Simulation summary

r2SCAN+rVV10 gives Ba2AuInTe5 in Cmc21 a 5p-projected electron count per Ba site in the occupied bands of 6.0, a normalized first moment of the occupied Ba 5p projected density of states about E_F of -14.12 eV, a 5d-projected electron count per Au site in the occupied bands of 9.7, a normalized first moment of the occupied Au 5d projected density of states about E_F of -4.62 eV, a 5s-projected electron count per In site in the occupied bands of 1.1 and a normalized first moment of the occupied In 5s projected density of states about E_F of -6.86 eV.

r2SCAN meta-GGA gives BaIn2IrZn in #123 a 5p-projected electron count per Ba site in the occupied bands of 5.9, a normalized first moment of the occupied Ba 5p projected density of states about E_F of -14.37 eV, a 5d-projected electron count per Ir site in the occupied bands of 8.2, a normalized first moment of the occupied Ir 5d projected density of states about E_F of -3.03 eV, a 3d-projected electron count per Zn site in the occupied bands of 10 and a normalized first moment of the occupied Zn 3d projected density of states about E_F of -7.20 eV.

r2SCAN meta-GGA gives Ni2Sc3Si2 in #57 a 3d-projected electron count per Sc site in the occupied bands of 1.9, a normalized first moment of the occupied Sc 3d projected density of states about E_F of -1.96 eV, a 3d-projected electron count per Ni site in the occupied bands of 8.9, a normalized first moment of the occupied Ni 3d projected density of states about E_F of -2.32 eV, a 3p-projected electron count per Si site in the occupied bands of 3.4 and a normalized first moment of the occupied Si 3p projected density of states about E_F of -3.10 eV.

r2SCAN+rVV10 predicts that C10H6Te2 in #2 has a 2p-projected electron count per C site in the occupied bands of 3.1, a barycentre of the filled part of the C 2p band referenced to the valence band edge E_v of -5.73 eV, a 1s-projected electron count per H site in the occupied bands of 0.7, a barycentre of the filled part of the H 1s band referenced to the valence band edge E_v of -6.87 eV, a 5s-projected electron count per Te site in the occupied bands of 1.7 and a barycentre of the filled part of the Te 5s band referenced to the valence band edge E_v of -10.51 eV.